Compound; Case; Method; Remark; Result
HfO₂ (Pca2₁) doped with Ti at 6.25% of the cation sublattice; clamped to the polar phase's (111) plane at +1% biaxial strain, in its own lowest orientation, one quasi-random Hf30Ti2O64 cell; DFT (PBEsol); not checked against measurements; "shortest edge of the pseudocubic cell 5.016 Å; middle edge of the pseudocubic cell 5.040 Å; longest edge of the pseudocubic cell 5.249 Å"
amorphous InGaZnO4 of low density (5.53 g/cm³); "O atom (bonded to 2 In and 1 Ga; to 3 In without the defect; 2.16 Å from the defect) at an O vacancy (charge +2; the missing O was bonded to 1 In, 1 Ga and 1 Zn; nearest metals Ga at 1.8 Å, Zn at 1.8 Å, In at 2.2 Å, Zn at 2.8 Å and Zn at 3.3 Å)"; LAK on r²SCAN geometries; "such values missed their lab check; a learned potential made the glass"; quadrupole coupling C_Q of ¹⁷O 6.46 MHz
InCp adsorbed on hydroxylated wurtzite ZnO(0001), with 5.6 bridging OH per nm²; coverage 0.92 per nm², intact; RPBE-D3//r²SCAN+rVV10; "not checked against measurements; partly dissociated, with a bond stretched by over 18%; the slab has an unscreened polarization field; a bond of the surface opens"; adsorption energy (negative if bound) -1.28 eV
atomic I adsorbed on Al-terminated θ-CuAl2(001) precovered with 13.7 O per nm²; 1.46 nm² cell; optB88-vdW//rev-vdW-DF2; "the same calculation in rev-vdW-DF2 missed its lab check on clean surfaces; the surface itself rearranges; the layer rearranges into a lower form than its reference; the layer has a lower arrangement that the search missed; may include a further rebuilding of the surface"; "adsorption energy (negative if bound) -3.43 eV; change in adsorption energy from the clean surface (positive if weaker) -0.61 eV"